Simulation summary

CaCoTeO5 (C2/c) was studied in r²SCAN+U, where its me* at 15° from a equals 0.47 mₑ, its electron effective mass me* along the b direction equals 0.50 mₑ and its conduction-band effective mass at 15° from the normal to the (001) plane equals 0.52 mₑ.